Calculated properties

LaCu4Sb3 in P4/mmm was studied in r²SCAN, where its V/N equals 20.6 Å^3/atom.
RbB₃O₅ in P2₁2₁2₁ was studied in r²SCAN + SOC, where its SOC-corrected r2SCAN band gap equals 6.09 eV.
potassium copper hafnium selenide (K₂Cu₂HfSe₄) in C2/m was studied in r²SCAN, where its energy above the ground-state hull equals 1 meV/atom, its cohesion energy equals 4.03 eV/atom, its density ρ equals 5.56 g/cc and its formation enthalpy with spin-orbit coupling equals -1.144 eV/atom.
Within HSE, Cs2(N3)Cl in P4/mbm is found to have a calculated minimum direct band gap of 5.17 eV and a calculated E_g^SOC of 5.17 eV.